Relaxed structures from a DFT study of Cl on O's site next to Fe on Ga's site in Ga2O3 (C2/m)

They can include metastable forms and reference structures, such as a clean host or a free molecule. Learned potentials proposed many of the starting structures, and made any amorphous part.

A periodic cell (ClFeGa67O101, net moment 4 μB), relaxed in r2SCAN:
170
Lattice="-3.3555 -4.5596 -11.2827 -1.3864 -12.1589 5.6413 -10.8701 6.0794 -5.6413" pbc="T T T"
Ga -13.512 1.522 -15.258
O -13.053 -4.565 -13.488
O -13.071 -1.519 -13.487
O -13.061 1.516 -13.483
Ga -10.191 -3.057 -12.934
Ga -10.194 -0.015 -12.942
O -9.189 -4.581 -12.649
O -9.204 -1.538 -12.646
Ga -13.422 -6.078 -12.325
Ga -13.425 -3.037 -12.339
Ga -13.423 -0.002 -12.326
O -5.376 -4.564 -11.657
O -11.51 -6.079 -11.644
O -11.544 -3.038 -11.647
O -11.532 -0.012 -11.638
O -7.42 -6.082 -11.033
O -13.582 -7.596 -10.928
O -13.598 -4.565 -10.929
O -7.45 -3.069 -10.91
O -13.591 -1.521 -10.926
Ga -11.686 -10.655 -10.238
Ga -11.733 -7.627 -10.231
Ga -5.517 -6.081 -10.246
Ga -11.745 -4.539 -10.243
Ga -5.539 -3.037 -10.247
Ga -11.697 -1.515 -10.239
Ga -11.697 1.516 -10.236
Ga -8.966 -6.09 -10.081
O -9.822 -7.663 -9.936
O -3.62 -6.079 -9.928
O -9.833 -4.519 -9.949
O -9.785 -1.532 -9.892
O -9.8 1.505 -9.895
Ga -8.758 -9.154 -9.592
Ga -8.775 -3.041 -9.592
Ga -8.794 -0.006 -9.625
O -12.051 -12.17 -9.073
O -12.076 -9.145 -9.085
O -5.841 -7.604 -9.087
O -12.047 -6.073 -9.099
O -5.827 -4.547 -9.096
O -12.067 -3.029 -9.076
O -5.907 -1.529 -9.074
O -12.058 -0.002 -9.078
O -12.034 3.044 -9.083
Cl -8.011 -6.044 -8.053
O -8.258 -9.257 -7.862
O -8.313 0.022 -7.853
O -8.32 -12.207 -7.836
O -8.351 -3.013 -7.806
Ga -5.451 -13.683 -7.301
Ga -5.461 -10.649 -7.303
Ga -11.592 -9.138 -7.315
Ga -5.45 -7.612 -7.28
Ga -11.596 -6.077 -7.32
Ga -5.43 -4.54 -7.298
Ga -11.585 -3.025 -7.309
Ga -5.439 -1.511 -7.305
Ga -11.585 0.007 -7.308
Ga -11.558 3.042 -7.314
O -10.639 -7.602 -7.06
O -4.453 -12.167 -7.023
O -10.595 -10.655 -7.016
O -4.456 -9.135 -7.017
O -4.464 -6.075 -7.009
O -10.584 -4.554 -7.039
O -4.438 -3.024 -7.01
O -10.589 -1.509 -7.012
O -10.579 1.518 -7.021
O -10.566 4.558 -7.029
Ga -8.68 -13.7 -6.669
Ga -8.669 -10.681 -6.677
Ga -2.53 -3.038 -6.69
Ga -8.673 -1.465 -6.688
Ga -8.671 1.532 -6.683
Fe -8.741 -7.721 -6.577
Ga -8.744 -4.411 -6.496
O -6.777 -13.703 -5.993
O -6.76 -10.685 -5.977
O -12.912 -9.13 -5.994
O -12.906 -6.065 -5.996
O -6.769 -4.501 -5.981
O -6.776 -1.504 -6.003
O -6.773 1.52 -5.992
O -6.737 -7.614 -5.933
O -8.838 -12.204 -5.274
O -2.711 -4.561 -5.285
O -2.687 -1.513 -5.298
O -8.836 0.013 -5.288
O -8.83 3.033 -5.278
O -8.823 -9.285 -5.205
O -8.83 -5.942 -5.243
O -8.85 -2.964 -5.227
Ga -6.943 -12.164 -4.586
Ga -6.95 -9.132 -4.576
Ga -13.053 -7.601 -4.602
Ga -6.952 -6.082 -4.582
Ga -6.912 -3.026 -4.585
Ga -6.936 0.014 -4.61
Ga -6.948 3.035 -4.585
O -5.013 -15.196 -4.275
O -5.031 -12.17 -4.258
O -11.135 -7.606 -4.284
O -5.04 -6.076 -4.251
O -11.168 -4.549 -4.269
O -5.015 -3.027 -4.26
O -11.174 -1.51 -4.262
O -5.031 0.004 -4.262
O -11.153 1.514 -4.278
O -5.038 -9.122 -4.241
Ga -4.036 -13.68 -3.97
Ga -4.058 -10.643 -3.969
Ga -10.174 -9.146 -3.96
Ga -4.05 -7.599 -3.973
Ga -10.17 -6.071 -3.968
Ga -4.044 -4.562 -3.985
Ga -4.021 -1.508 -4.009
Ga -10.168 0 -3.978
Ga -10.168 3.034 -3.979
Ga -10.204 -3.025 -3.938
O -7.304 -1.506 -3.462
O -7.265 -10.66 -3.411
O -7.329 -7.597 -3.42
O -7.263 -4.535 -3.42
O -7.297 1.511 -3.428
O -3.532 -1.519 -2.252
O -3.55 -13.677 -2.205
O -3.568 -10.638 -2.201
O -9.706 -9.118 -2.191
O -3.577 -7.594 -2.199
O -9.705 -6.079 -2.2
O -3.567 -4.567 -2.215
O -9.692 -3.036 -2.189
O -3.572 1.518 -2.21
Ga -6.832 -7.592 -1.657
Ga -6.859 -1.517 -1.707
Ga -6.815 -10.638 -1.646
Ga -6.818 -4.545 -1.645
O -5.824 -12.16 -1.359
O -5.835 -9.11 -1.363
O -5.836 -6.073 -1.37
O -11.957 -4.557 -1.385
O -5.829 -3.01 -1.361
Ga -3.887 -3.043 -1.1
Ga -3.89 -0.006 -1.097
Ga -3.917 -12.158 -1.047
Ga -3.928 -9.113 -1.045
Ga -10.049 -7.598 -1.041
Ga -3.931 -6.078 -1.037
Ga -10.053 -4.567 -1.045
O -2.04 -9.113 -0.356
O -8.166 -7.603 -0.353
O -2.044 -6.075 -0.359
O -8.174 -4.565 -0.363
O -2.022 -3.036 -0.37
O -4.093 -10.634 0.361
O -4.097 -7.597 0.368
O -10.218 -6.085 0.354
O -4.09 -4.543 0.354
Ga -2.207 -10.636 1.046
Ga -2.197 -4.564 1.046
Ga -2.212 -7.598 1.051
O -6.429 -9.121 1.379
O -6.429 -6.093 1.364
Ga -5.429 -10.632 1.658
Ga -5.433 -7.604 1.677
O -2.539 -12.163 2.198
O -2.556 -9.122 2.207
O -2.546 -6.084 2.201
Ga -2.069 -12.161 3.969
